Computed values

Fe<sub>2</sub>B (diiron boride) in I4/mcm, tetragonal, at p = 3 GPa by rSCAN → net magnetic moment 1.55 μB/atom; vs measured: Fe2B (I4/mcm) at ambient pressure: saturation moment per atom 1.27 μB (extrapolated to 0 K)